Calculated properties

DFT-HSE06 predicts that intermetallic SrCa7 [Fm-3m, cubic] has a density of electronic states g(E) within roughly 0.4 eV on either side of the Fermi level of 0.925 states/eV per atom. DFT-r2SCAN gives Ti2Ta2AlC3 (titanium tantalum aluminum carbide) [P3m1, trigonal] a density of electronic states g(E) within roughly 0.4 eV on either side of the Fermi level of 0.273 states/eV per atom. DFT-r2SCAN predicts that intermetallic Zr3NiCu2Al3 [P-62m, hexagonal] has a density of electronic states g(E) within roughly 0.4 eV on either side of the Fermi level of 0.522 states/eV per atom. DFT-r2SCAN predicts that the neutral V_Ta defect in Ta2Sn3Se10 (tantalum tin selenide) [P-1, triclinic] (30-atom supercell) has a density of electronic states g(E) within roughly 0.4 eV on either side of the Fermi level of 0.275 states/eV per atom. DFT-HSE06 predicts that Sr2Ga6Al7Si (strontium gallium aluminum silicide) [P1, triclinic] (distant pair) has a density of electronic states g(E) within roughly 0.4 eV on either side of the Fermi level of 0.231 states/eV per atom. DFT (LDA) predicts that La8AsSe4S3 [R-3m] has a density of electronic states g(E) within roughly 0.4 eV on either side of the Fermi level of 0.539 states/eV per atom. DFT-r2SCAN predicts that intermetallic La3Co2Ni4 [C2/m, monoclinic] has a density of electronic states g(E) within roughly 0.4 eV on either side of the Fermi level of 0.829 states/eV per atom. TM gives the Pb_Bi defect in La6Bi2AsTe3 [P-1, triclinic] (substituted fraction x = 1/6) a density of electronic states g(E) within roughly 0.4 eV on either side of the Fermi level of 0.434 states/eV per atom. DFT-r2SCAN gives intermetallic Zr5RhZn4 [P4/mmm, tetragonal] a density of electronic states g(E) within roughly 0.4 eV on either side of the Fermi level of 0.548 states/eV per atom. HSE12 gives Y4In2O [I4/mmm] a density of electronic states g(E) within roughly 0.4 eV on either side of the Fermi level of 0.269 states/eV per atom. vdW-DF3-opt1 gives the neutral V_Sc defect in Sc6Al2CO [Fm-3m, cubic] (30-atom supercell) a density of electronic states g(E) within roughly 0.4 eV on either side of the Fermi level of 0.471 states/eV per atom. DFT-r2SCAN predicts that O substituting for C in TiNb4C4 [I4/m] (1 in 16) has a density of electronic states g(E) within roughly 0.4 eV on either side of the Fermi level of 0.417 states/eV per atom. DFT (LDA) gives the (11-20) NiAs-type CoSb surface (9.6 Å thick film) a density of electronic states g(E) within roughly 0.4 eV on either side of the Fermi level of 1.142 states/eV per atom. DFT-PBEsol gives Mo4As3P [Pm, monoclinic] (remark: doubtful: the average over energy may be far from the value at the Fermi level itself, and can even change the other way) a density of electronic states g(E) within roughly 0.4 eV on either side of the Fermi level of 0.632 states/eV per atom. DFT-r2SCAN predicts that the neutral V_Ag defect (site 1 of 3) in intermetallic Sc6IrAg5 [C2/m, monoclinic] (36-atom supercell) has a density of electronic states g(E) within roughly 0.4 eV on either side of the Fermi level of 0.755 states/eV per atom. DFT-HSE06 predicts that the neutral V_Pd defect (7-fold site) in Pd2Te3 (palladium telluride) [P-3m1, trigonal] (30-atom supercell) has a density of electronic states g(E) within roughly 0.4 eV on either side of the Fermi level of 0.437 states/eV per atom.